First-principles data

- otherwise clean Si(001)-(2×1) with one subsurface Ge atom directly below the reaction site, reaction PH2* → PH* + H* (decomposition of an adsorbed fragment; the group's H moves to a surface Si atom that is two bonds from its site, and its P atom bonds to a surface Si atom that is bonded to its site) at the two atoms of one dimer (Si-PH2 and Si-H), surface cell area 2.36 nm²: transition-state theory on HSE06-D3(BJ)//r2SCAN+rVV10 (remark: r2SCAN+rVV10 missed its lab check on barriers; a bare dimer is flat rather than buckled in some state) log10 of the rate constant of crossing the barrier in s⁻¹ (400 °C) 5.7, log10 of the rate constant of crossing the barrier in s⁻¹ (600 °C) 7.3, log10 of the rate constant of crossing the barrier in s⁻¹ (800 °C) 8.3, log10 of the rate constant of crossing the barrier in s⁻¹ (1000 °C) 9.0
- gas-phase reaction GeH3(SiH3) → GeH2 + SiH4: r2SCAN-D4//PBE0-D3(BJ) (remark: the same calculation in ωB97M-V missed its lab check; the saddle lies below the separated products) activation enthalpy at 298 K (one step) 141.0 kJ/mol
- clean (100) surface of TiN, reaction Mo(PhEt)2 → Mo(PhEt)* + PhEt* (Mo(PhEt)2 = bis(ethylbenzene)molybdenum) at a full inhibitor layer of butanethiol (bound by BuSH → C4H9S* + ½ H2; 5.6 per nm²), A = 1.78 nm², P = 10 Pa: transition-state theory on r2SCAN+rVV10 (remark: not checked against measurements; a structure isn't fully relaxed; from a constrained structure, not a true saddle; its electronic state is in doubt; the final products' energy is unknown; the inhibitors move aside, over an unknown barrier; the reference layer relaxed to a lower form; with estimated vibrations) log10 of the net rate per site in s⁻¹, ignoring competing reactions (150 °C) -113.7, log10 of the net rate per site in s⁻¹, ignoring competing reactions (250 °C) -92.4, log10 of the net rate per site in s⁻¹, ignoring competing reactions (350 °C) -77.8
- non-crystalline InGaZnO4, O atom (bonded to 2 In and 2 Ga at 1.97 to 2.22 Å), defect-free quenched configuration #8: r²SCAN (remark: such values missed their lab check; a learned potential made the glass) quadrupole coupling C_Q of ¹⁷O 2.01 MHz, field-gradient asymmetry η 0.88
- gaseous SiH3(OiPr), name: isopropoxysilane: B2GP-PLYP-D3(BJ)//ωB97X-D3(BJ) (remark: not checked against measurements) vertical ionization energy 10.38 eV, adiabatic ionization energy 9.74 eV
- displacement of 2 H2O from [Ca(H2O)8]²⁺ by Cl⁻ to yield [CaCl(H2O)6]⁺ in water: ωB97M-V/SMD//B3LYP-D4 with 12 explicit outer waters (remark: this method missed its lab check; the method's mean absolute error on like measurements is 1.8 log units) log10 of the binding constant at 25 °C -1.3, standard Gibbs energy of reaction at 25 °C 7.5 kJ/mol
- F atom adsorbed on the clean Pt(111) surface, adsorbate loading of 0.94 per nm²: r2SCAN+rVV10 (remark: this method missed its lab check; the program warned about an electronic state) adsorption energy (negative if bound) -2.96 eV, adsorption energy (against half a free F2 molecule) -2.09 eV
- reaction Rh(cod)(Cp)* → Rh(cod)* + (Cp)* on Rh(111), cod: 1,5-cyclooctadiene: optB88-vdW//rev-vdW-DF2 (remark: the same calculation in rev-vdW-DF2 missed its lab check; the path may rise further; only an estimate, as no saddle converged) activation barrier from the adsorbed reactant 0.40 eV, energy of the transition state relative to the gas-phase reactant -1.11 eV
- cleavage of the Zn–O bond in the Zn(OH)(H2O)2–OSn(OH)3 cluster (a model of In, Ga, Zn or Sn oxide, e.g. IGZO or ITO) by aqueous HF2⁻, 3 added explicit waters, c(etchant) = 1 mol/L, via initial addition of the new group to the metal: ωB97M-V/C-PCM//B3LYP-D4 (remark: this method missed its lab check; the change with temperature is unreliable; the metal has fewer neighbors than in many solids, so may react far more easily than its film; the metal may hold too few waters; ωB97M-V's barriers on metals are below measured ones; forms with a further bridge, which can be much lower, were left out) log10 of the Eyring rate per bond in s⁻¹ (80 °C, 1 mol/L of etchant) 7.1
- product complex of the gas-phase reaction CoCp(CO)2 + Si(NH2)4 → Co(NH2)(CO)2 + Si(NH2)3(cyclo[CHCHCHCHCH]), singlet; second reactant: a molecular model of an amino group; surface modeled: silicon nitride: PBE0-D3(BJ)//ωB97X-D3(BJ) (remark: not checked against measurements) enthalpy at 298 K relative to the separated reactants 121.9 kJ/mol
- wurtzite AlN with Sc on 16.7% of the cation sites, with the dopants confined to every second basal plane, stress-free, Al40Sc8N48 cell, single domain: r2SCAN+rVV10 elastic constant C11 353 GPa, elastic constant C12 143 GPa, elastic constant C13 123 GPa, elastic constant C33 299 GPa, elastic constant C44 106 GPa
- isolated neutral Rb–Au atom pair, lowest state identified, spin-unrestricted SCF: scalar-relativistic ωB97M-V (remark: unlike r2SCAN's) net number of unpaired spins (0.45 Å apart) 2, net number of unpaired spins (0.7 Å apart) 0.00
- bare Ru(0001) surface, tris(dimethylamino)silane adsorbed on a full inhibitor layer of aniline (bound by aniline → C6H6N* + ½ H2; 1.9 per nm²), 1.57 nm² surface unit cell: transition-state theory on optB88-vdW//r2SCAN+rVV10 (remark: not checked against measurements; with estimated vibrations) Arrhenius activation energy of molecular desorption (250 °C) 0.94 eV, log10 of the rate constant of molecular desorption in s⁻¹ (150 °C) 7.1, log10 of the rate constant of molecular desorption in s⁻¹ (250 °C) 9.3, log10 of the rate constant of molecular desorption in s⁻¹ (350 °C) 10.7
- amorphous indium gallium zinc oxide with an atomic ratio of In:Ga:Zn = 4:2:3, O atom (bonded to 3 In; 3.33 Å from the defect) at interstitial H (charge +1; as a hydroxyl; nearest metals Zn at 2.4 Å, Zn at 2.5 Å, Zn at 2.6 Å, In at 2.8 Å and In at 3.6 Å): r²SCAN (remark: not checked against measurements; a learned potential made the glass; includes a lasting rearrangement of the glass; without the cell's charged background, about 0.2 eV higher per unit of positive charge; with the core hole its sign may differ) initial-state O 1s binding-energy shift (relative to its element's mean in the defect-free film) -0.30 eV, initial-state O 1s binding-energy shift (relative to the same atom without the defect) -0.16 eV
- β-Si3N4(0001) termination carrying 6.0 NH2 + 6.0 NH per nm², W atom (in C10H24N3W; bonded to 3 N, and to N of the surface) of the adsorbed product of the step N-H* + W(NtBu)2(NMe2)2 → N-W(NtBu)2(NMe2)* + HNMe2, coverage = 0.67/nm2: HSE06 ΔSCF on r2SCAN+rVV10 geometries (remark: its lab check passed, but had no case like this; its calibration, in a metal, may not carry over; the product may have lower forms; less sure for a transition metal in a compound) core-level W 4f7/2 binding energy (from the vacuum level of the adsorbate-free surface, calibrated to one measured line) 37.78 eV
- gas-phase electron-impact dissociative ionization e + GeCl2(PH3) → GeCl(PH3)⁺ + Cl + 2e: PBE0-D3(BJ)//ωB97X-D3(BJ) (remark: not checked against measurements) thermochemical threshold energy at 0 K 10.52 eV